According to PBE+U, monoclinic sodium hexafluorocobaltate(III) (Na3CoF6) (#14) has a heat of formation of -2.73 eV atom⁻¹.